First-principles data

At the transition-state theory on HSE06-D3(BJ)//r2SCAN+rVV10 level, the reaction C5H9O2* + H* → tBuCOOH at a full inhibitor layer of pivalic acid (bound by tBuCOOH + OH* → C5H9O2* + H2O; 3.6 per nm²) on amorphous Al2O3 film surface with an areal OH density of 7.2/nm² (in-plane cell area 1.11 nm²) (remark: r2SCAN+rVV10 missed its lab check on layers' densities and losses; one patch of a glass that a learned potential made; the slab has a lower form) shows a Arrhenius activation energy of the forward reaction (250 °C) of 0.92 eV, a log10 of the rate constant of the forward reaction in s⁻¹ (250 °C) of 4.6, a log10 of the reverse rate constant in s⁻¹ (250 °C) of 9.5, a Arrhenius activation energy of desorption of the gaseous product (250 °C) of 0.97 eV and a log10 of the rate constant of desorption of the gaseous product in s⁻¹ (250 °C) of 8.9.

At the r2SCAN+rVV10 level, one Au atom on suspended single-layer 1H-WS2 with a vacancy cluster of one W plus three nearest-neighbour S atoms, cut from the top face (landing site when arriving from above) shows a Bader charge of Au of -0.18 e, a Hirshfeld moment of Au of 0.01 μB, a net spin moment of 1 μB, a shortest Au-S distance of 2.51 Å and a shortest Au-W distance of 2.66 Å.

At the HSE06 on r2SCAN geometries level, an O atom (bonded to 3 In and 1 Zn; 2.59 Å from the defect) at an O vacancy holding one H (charge +1; as H on metal; the missing O was bonded to 3 In; nearest metals In at 2.0 Å, In at 2.3 Å, In at 2.5 Å, Zn at 3.6 Å and In at 3.7 Å) in amorphous phase of In-Ga-Zn-O with 3:1:2 cation stoichiometry (remark: such values missed their lab check; a learned potential made the glass) shows a quadrupole coupling C_Q of ¹⁷O of -2.49 MHz.

According to r2SCAN+rVV10, SiHCl3(ads) on clean Cu(111) (associative (non-dissociative) adsorption at 1.14 nm⁻²) (remark: at best metastable, as a reacted form is lower in r2SCAN+rVV10) has a shortest nonbonded distance from adsorbate Cl to surface Cu of 3.17 Å, a largest change in Si-Cl bond length on adsorption of 0.003 Å and a largest change in Si-H bond length on adsorption of 0.001 Å.

At the transition-state theory on optB88-vdW//r2SCAN+rVV10 level, MoCl5 adsorbed on a full inhibitor layer of 3-hexyne (bound by hexyne → C6H9* + ½ H2; 3.3 per nm²), less one molecule per cell, on Mo (110), bare (surface cell area 1.54 nm², p = 10 Pa) (remark: not checked against measurements; with estimated vibrations) shows a log10 of the equilibrium fractional coverage by the intact molecule, ignoring reactions (400 °C) of 0.0.

According to r2SCAN+rVV10, Ge-doped polar orthorhombic ZrO2 (Pca2₁) with Ge on 6.25% of cation sites ((111) film, 0% biaxial strain, one Zr30Ge2O64 SQS) (remark: not checked against measurements) has a calculated band gap (counting any defect levels) of 4.32 eV.

At the HSE06 on r2SCAN geometries level, a Zn atom (bonded to 4 O; 4.00 Å from the defect) at an O vacancy holding one H (charge +1; as H on metal; the missing O was bonded to 1 In, 1 Ga and 1 Zn; nearest metals Ga at 1.7 Å, Zn at 2.0 Å, In at 2.3 Å, Ga at 2.8 Å and Ga at 3.3 Å) in amorphous InGaZnO4 of low density (5.53 g/cm³) (remark: such values missed their lab check; a learned potential made the glass; includes a lasting rearrangement of the glass) shows a quadrupole coupling C_Q of ⁶⁷Zn of 40.4 MHz.

At the r2SCAN+rVV10 level, C2H4 adsorbed on α-quartz SiO2(0001) with 9.7 geminal silanols per nm² (coverage 0.70 per nm², intact) (remark: this method missed its lab check) shows an adsorption energy (negative if bound) of -0.25 eV.

According to HSE06-D3(BJ)//r2SCAN+rVV10, the reaction SiH3CH3(g) → SiH3* + CH3* (dissociative adsorption; SiH3 goes to the Si rest atom and CH3 to the Si adatom) at an adatom and the nearest rest atom (bare Si and bare Si) on clean Si(111)-2×2 with adatoms (A_cell = 1.54 nm²) (remark: its k-points omit Γ, so the gap may be too wide) has a calculated gap of the thin slab with its surface states (before the step) of 1.11 eV, a highest occupied level of the slab (before the step, relative to vacuum) of -5.26 eV, a lowest unoccupied level of the slab (before the step, relative to vacuum) of -4.16 eV, a calculated gap of the thin slab with its surface states (at the transition state) of 1.08 eV and a calculated gap of the thin slab with its surface states (with the products adsorbed) of 1.01 eV.

At the r2SCAN level, an O atom (bonded to 4 In; 3.68 Å from the defect) at interstitial H (charge +1; as a hydroxyl; nearest metals In at 2.9 Å, In at 2.9 Å, In at 2.9 Å, In at 3.1 Å and In at 3.1 Å) in In2O3 in the amorphous phase (remark: not checked against measurements; a learned potential made the glass; without the cell's charged background, about 0.2 eV higher per unit of positive charge; with the core hole its sign may differ) shows an initial-state O 1s binding-energy shift (relative to its element's mean in the defect-free film) of 0.35 eV and an initial-state O 1s binding-energy shift (relative to the same atom without the defect) of 0.20 eV.

According to ωB97M-V//ωB97X-D3(BJ), the gas-phase dissociation Ru(EtCp)Me(CO)⁻ → RuMe(CO)⁻ + EtCp (remark: not checked against measurements; a ground state's spin is unsure) has a dissociation energy at 0 K of 3.97 eV.

According to RPBE ΔSCF on r2SCAN+rVV10 geometries, a surface Ta atom (bonded to 5 N, and to C of the adsorbate; 0.3 Å below the adsorbate-free surface's top heavy atom; one of 2 alike) beside intact adsorbed Mo(CO)6 on bare cubic TaN(100), distorted (coverage 0.65 per nm²) (remark: its lab check passed, but had no case like this; the thin slab distorts; the surface is metastable, as it has a lower form; the slab is probably too thin, so it may be 0.4 eV off) has a core-level Ta 4f7/2 binding-energy shift (relative to the substrate's own line) of -0.54 eV.